TaW2Mo in Imm2, neutral W-on-Mo antisite defect (W_Mo), 36-atom cell, chemical potentials of the pure elements | hybrid DFT (HSE06) (remark: doubtful: it includes the strain energy of another functional's geometry) | ΔEf: 0.05 eV
TiSn2 in Fddd, neutral Sn vacancy (4-fold site), 36-atom cell, Ti-rich | N12 (remark: doubtful: it includes the strain energy of another functional's geometry) | ΔEf: 2.41 eV
NbCrNi14 in P4/mmm, neutral Ni-site vacancy (V_Ni) (site 3 of 5), 32-atom cell, chemical potentials of the pure elements | SevenNet-l3i5 (machine-learned potential) | ΔEf: 1.43 eV
Sc4AuSe3 in P2/c, neutral Au-site vacancy (V_Au), 32-atom cell, chemical potentials of the pure elements | DFT (r2SCAN) | ΔEf: 2.07 eV
Mg4CdZn3O8 in P1, neutral O-site vacancy (V_O) (site 4 of 8), 32-atom cell, chemical potentials of the pure elements | DFT (PBEsol) | ΔEf: 3.20 eV
La2Zn5Al3 in P-4m2, neutral C interstitial (C_i), 30-atom cell, chemical potentials of the pure elements | DFT (PBEsol) | ΔEf: 1.45 eV
Ru3PtPd2Si3 in Pm, neutral Si-on-Pd antisite defect (Si_Pd) (3-fold site), 36-atom cell, chemical potentials of the pure elements | MACE-MPA-0 (machine-learned potential) (remark: doubtful: it relaxed to a cell whose proportions differ from the given one's by over 8%) | ΔEf: -0.19 eV
Rh5NiS8 in I-4m2, neutral Rh-site vacancy (V_Rh) (4-fold site), 28-atom cell, chemical potentials of the pure elements | DFT (r2SCAN) | ΔEf: 1.45 eV